Computed values

* corundum (alumina), N_O–V_O, defect charge 0, electron spin 1/2, point symmetry ~C1: DD-PBE0 on HSE06 geometries net spin on all the Al atoms 0.67 electrons, net spin on all the N atoms 0.06 electrons, net spin on all the O atoms 0.27 electrons